Simulation summary

Crystal  Space group  Functional  Maximum principal-axis Born charge Z* for W [e]
NpWO6  R-3, No. 148  derived from Berry phases for the Born charges (r²SCAN+U)  11.92